crystal	symmetry	system	method	remark	result	experiment
HfTiVN3	P-3m1	P-3m1 order with 0% unlike pairs	r2SCAN	-	mass density 8.880 g cm⁻³; mean nearest-neighbor separation 2.136 angstrom; lattice parameter along the a axis 3.065 angstrom; lattice parameter c 14.68 angstrom	-
hexagonal MoReSe4	P-6m2, hexagonal	-	rev-vdW-DF2	-	mass density 8.166 g cm⁻³; mean nearest-neighbor separation 2.537 angstrom; lattice parameter along the a axis 3.305 angstrom; lattice parameter c 12.85 angstrom; mean bond length between the Se site and its 3 nearest neighbours 2.537 angstrom	-
rhombohedral CdCo2SnO6	R3, rhombohedral	-	PBEsol	-	mass density 7.065 g cm⁻³; mean nearest-neighbor separation 1.940 angstrom; lattice parameter along the a axis 5.100 angstrom; lattice parameter c 13.93 angstrom; mean bond length between the Co site and its 6 nearest neighbours 1.914 angstrom	-
CaZn2Si2	P4/nmm	-	PBEsol	-	mass density 4.275 g cm⁻³; mean nearest-neighbor separation 2.574 angstrom; lattice parameter along the a axis 4.126 angstrom; lattice parameter c 10.36 angstrom; average first-shell bond length around the Si site 2.483 angstrom	-
rhombohedral Y4AlN5	R-3m, rhombohedral	-	PBE	-	mass density 5.573 g cm⁻³; mean nearest-neighbor separation 2.365 angstrom; lattice parameter along the a axis 3.380 angstrom; lattice parameter c 40.89 angstrom; mean bond length between the Y site and its 6 nearest neighbours 2.417 angstrom	-
orthorhombic SrFe2HfO6	Imm2, orthorhombic	-	PBEsol	not the ground state	mass density 7.352 g cm⁻³; mean nearest-neighbor separation 1.977 angstrom; lattice parameter along the a axis 5.438 angstrom; unit cell dimension b 7.467 angstrom; lattice parameter c 5.270 angstrom; mean bond length between the Fe site and its 6 nearest neighbours 1.960 angstrom	-
trigonal Ga2AlSbAs2	P3m1, trigonal	-	PBEsol	-	mass density 4.871 g cm⁻³; mean nearest-neighbor separation 2.488 angstrom; lattice parameter along the a axis 4.126 angstrom; lattice parameter c 10.13 angstrom; mean bond length between the Sb site and its 4 nearest neighbours 2.606 angstrom	-
cubic Hg4Te3Se	P-43m, cubic	-	PBE	-	mass density 7.429 g cm⁻³; mean nearest-neighbor separation 2.800 angstrom; lattice parameter along the a axis 6.562 angstrom; mean bond length between the Hg site and its 4 nearest neighbours 2.842 angstrom	-
CdI2-type FeI2	-	-	rev-vdW-DF2	-	mass density 5.639 g cm⁻³; mean nearest-neighbor separation 2.803 angstrom; lattice parameter along the a axis 3.961 angstrom; lattice parameter c 6.711 angstrom; mean bond length between the I site and its 3 nearest neighbours 2.803 angstrom	density 5315 kg/m³ (hexagonal, 298 K), a = 4.04, c = 6.75 Å (CdI2 type)
zinc blende AlAs	F-43m, cubic	ε_biax = -1.6% in the (110) plane	r2SCAN	-	mass density 3.784 g cm⁻³; mean nearest-neighbor separation 2.432 angstrom; minimum first-shell distance around Al 2.432 angstrom; longest Al–X distance (X = first-shell neighbor) 2.449 angstrom; strain perpendicular to the (110) plane 0.999 %	unstrained AlAs (zincblende, F-43m): density 3.76 g/cm³ (calculated from lattice parameter)
tetragonal AlInN2	P4/mmm, tetragonal	-	PBEsol	-	mass density 6.574 g cm⁻³; mean nearest-neighbor separation 2.205 angstrom; lattice parameter along the a axis 3.119 angstrom; lattice parameter c 4.410 angstrom; mean bond length between the Al site and its 6 nearest neighbours 2.205 angstrom	-
rhombohedral Bi2S3	R-3m, rhombohedral	-	PBE+D3(BJ)	-	mass density 6.705 g cm⁻³; mean nearest-neighbor separation 2.778 angstrom; lattice parameter along the a axis 4.013 angstrom; lattice parameter c 27.39 angstrom; average first-shell bond length around the S site 2.848 angstrom	Bi2S3 (Pnma): density 7 g/cm³
monoclinic Mg2CdZnSe4	Cm, monoclinic	-	PBE	-	mass density 4.207 g cm⁻³; mean nearest-neighbor separation 2.549 angstrom; lattice parameter along the a axis 15.61 angstrom; unit cell dimension b 4.230 angstrom; lattice parameter c 7.325 angstrom; β (conventional cell) 117.7 °	-
ThSi	P63/mmc	started as wurtzite	r2SCAN	-	mass density 6.377 g cm⁻³; mean nearest-neighbor separation 2.939 angstrom; lattice parameter along the a axis 5.091 angstrom; lattice parameter c 6.034 angstrom; smallest separation between any thorium atom and another atom 2.939 angstrom	ThSi (FeB type, Pnma): density 9.08 g/cm³ (x-ray)
monoclinic SnWO5	Pm, monoclinic	-	PBEsol	-	mass density 6.652 g cm⁻³; mean nearest-neighbor separation 1.898 angstrom; lattice parameter along the a axis 3.792 angstrom; unit cell dimension b 3.779 angstrom; lattice parameter c 6.729 angstrom; β (conventional cell) 97.95 °	-
monoclinic Zr3W3C5	Cm, monoclinic	-	r2SCAN	-	mass density 10.67 g cm⁻³; mean nearest-neighbor separation 2.120 angstrom; lattice parameter along the a axis 5.521 angstrom; unit cell dimension b 9.546 angstrom; lattice parameter c 5.550 angstrom; β (conventional cell) 109.6 °	-
rock salt VN	Fm-3m, cubic	-	PBE	-	mass density 6.169 g cm⁻³; mean nearest-neighbor separation 2.060 angstrom; lattice parameter along the a axis 4.120 angstrom; mean bond length between the V site and its 6 nearest neighbours 2.060 angstrom	density 6.1 g/cm³ (given as specific gravity), a = 4.14 Å (cF8)
trigonal Re2S3Se	P3m1, trigonal	-	PBE+D3(BJ)	-	mass density 8.710 g cm⁻³; mean nearest-neighbor separation 2.414 angstrom; lattice parameter along the a axis 3.148 angstrom; lattice parameter c 12.16 angstrom; mean bond length between the Re site and its 6 nearest neighbours 2.435 angstrom	-
trigonal B3ScAl2N6	P31m, trigonal	-	PBEsol	-	mass density 3.395 g cm⁻³; mean nearest-neighbor separation 1.653 angstrom; lattice parameter along the a axis 5.074 angstrom; lattice parameter c 4.725 angstrom; mean bond length between the B site and its 4 nearest neighbours 1.701 angstrom	-
In3ScO6	R-3	R-3 order with 12% unlike pairs	PBEsol	-	mass density 6.514 g cm⁻³; mean nearest-neighbor separation 2.096 angstrom; lattice parameter along the a axis 5.452 angstrom; lattice parameter c 28.84 angstrom	-
monoclinic Sb2S3	C2/m, monoclinic	-	PBE+D3(BJ)	-	mass density 4.735 g cm⁻³; mean nearest-neighbor separation 2.514 angstrom; lattice parameter along the a axis 14.01 angstrom; unit cell dimension b 3.797 angstrom; lattice parameter c 9.003 angstrom; β (conventional cell) 95.65 °	Sb2S3 (Pnma): density 4.65 g/cm³ (288 K)
cubic YF3	Pm-3m, cubic	-	PBEsol	-	mass density 2.982 g cm⁻³; mean nearest-neighbor separation 2.166 angstrom; lattice parameter along the a axis 4.331 angstrom; mean bond length between the Y site and its 6 nearest neighbours 2.166 angstrom	YF3 (Pnma): density 5.07 g/cm³
monoclinic YTaSe4	C2/c, monoclinic	-	r2SCAN	-	mass density 6.491 g cm⁻³; mean nearest-neighbor separation 2.565 angstrom; lattice parameter along the a axis 8.202 angstrom; unit cell dimension b 14.18 angstrom; lattice parameter c 6.409 angstrom; β (conventional cell) 126.5 °	-
In3AlAs4	Pmm2	-	PBE	-	mass density 4.983 g cm⁻³; mean nearest-neighbor separation 2.581 angstrom; lattice parameter along the a axis 4.287 angstrom; unit cell dimension b 8.596 angstrom; lattice parameter c 6.069 angstrom; mean bond length between the As site and its 4 nearest neighbours 2.630 angstrom	-
cubic MoTeBr	F-43m, cubic	-	PBE	-	mass density 6.525 g cm⁻³; mean nearest-neighbor separation 2.715 angstrom; lattice parameter along the a axis 10.73 angstrom; mean bond length between the Te site and its 3 nearest neighbours 2.630 angstrom	-
hexagonal ZrC	P63mc, hexagonal	-	PBE	-	mass density 5.228 g cm⁻³; mean nearest-neighbor separation 2.193 angstrom; lattice parameter along the a axis 3.647 angstrom; lattice parameter c 17.08 angstrom; mean bond length between the Zr site and its 4 nearest neighbours 2.202 angstrom	ZrC (cubic, Fm-3m): density 6.56 g/cm³ (theoretical density)
orthorhombic CdZnSi4O10	Amm2, orthorhombic	-	r2SCAN	-	mass density 4.650 g cm⁻³; mean nearest-neighbor separation 1.737 angstrom; lattice parameter along the a axis 9.970 angstrom; unit cell dimension b 3.087 angstrom; lattice parameter c 10.45 angstrom; mean bond length between the Si site and its 6 nearest neighbours 1.888 angstrom	-
rhombohedral Li7TaO6	R3, rhombohedral	-	PBEsol	-	mass density 4.220 g cm⁻³; mean nearest-neighbor separation 1.917 angstrom; lattice parameter along the a axis 5.523 angstrom; lattice parameter c 14.55 angstrom; mean bond length between the Ta site and its 6 nearest neighbours 2.006 angstrom	-
monoclinic Zn6SSe5	Cm, monoclinic	-	PBE	-	mass density 4.937 g cm⁻³; mean nearest-neighbor separation 2.440 angstrom; lattice parameter along the a axis 14.89 angstrom; unit cell dimension b 4.014 angstrom; lattice parameter c 9.574 angstrom; β (conventional cell) 105.7 °	-
β-Ti3Au	Pm-3n	-1% biaxial strain in the (001) plane	r2SCAN	-	mass density 8.709 g cm⁻³; mean nearest-neighbor separation 2.599 angstrom; minimum first-shell distance around Ti 2.509 angstrom; longest Ti–X distance (X = first-shell neighbor) 3.122 angstrom; strain perpendicular to the (001) plane 0.664 %	-
hexagonal SnMoSe2Te2	P-6m2, hexagonal	-	PBE+D3(BJ)	-	mass density 7.280 g cm⁻³; mean nearest-neighbor separation 2.894 angstrom; lattice parameter along the a axis 3.319 angstrom; lattice parameter c 15.01 angstrom; mean bond length between the Sn site and its 6 nearest neighbours 3.251 angstrom	-
hexagonal Fe2SnSi	P-6m2, hexagonal	-	PBEsol	-	mass density 7.148 g cm⁻³; mean nearest-neighbor separation 2.470 angstrom; lattice parameter along the a axis 4.909 angstrom; lattice parameter c 8.632 angstrom; mean bond length between the Si site and its 6 nearest neighbours 2.465 angstrom	-